First-principles data

r²SCAN gives the (112) PrNi2Si2 surface [I4/mmm] (non-spin-polarized) a γ_surf of 1.60 J m-2.
r²SCAN+rVV10 predicts that the (321) surface of Hf2In [I4/mcm] has a γ_surf of 1.86 J m-2.
r²SCAN gives the (001) ordered TiGe0.5Si1.5 surface [C2221] a γ_surf of 1.93 J m-2.
r²SCAN+rVV10 predicts that the (010) AuIn32As7P24 surface [Cmm2] has a γ_surf of 0.78 J m-2.
r²SCAN+rVV10 gives the (201) surface of BiMg2O2(PO4) [Cmcm] a γ_surf of 1.16 J m-2.
r²SCAN gives the (10-11) Hf2Fe3Si surface [P63/mmc] a γ_surf of 2.63 J m-2.
r²SCAN+rVV10 predicts that the (11-23) ZnInPSe surface [R3m] (remark: may be polar) has a γ_surf of 0.92 J m-2.
r²SCAN gives the (041) LiMg2Ag2 surface [Cmcm] a γ_surf of 0.92 J m-2.
r²SCAN gives the (010) aluminum sulfide surface [Cc] a γ_surf of 0.55 J m-2.
r²SCAN predicts that the (215) Hf4TaRu5 surface [P4/mmm] has a γ_surf of 2.60 J m-2.
r²SCAN gives the (101) BeGa2S4 surface [I-4] (remark: may be polar) a γ_surf of 0.60 J m-2.
r²SCAN gives the (20-21) AcIr3Ga2 surface [P6/mmm] a γ_surf of 1.56 J m-2.
r²SCAN predicts that the (31-1) surface of Zr2CuGa3 [Cm] has a γ_surf of 1.79 J m-2.
r²SCAN predicts that the (103) ErNiIr surface [Imma] (non-spin-polarized) has a γ_surf of 2.03 J m-2.
r²SCAN gives the (111) Cu3Cd2O5 surface [Cmmm] (remark: may be polar) a γ_surf of 0.87 J m-2.
GGA-PBEsol predicts that the (112) CdIn16Ge7Te32 surface [I-4] (remark: may be polar) has a γ_surf of 0.28 J m-2.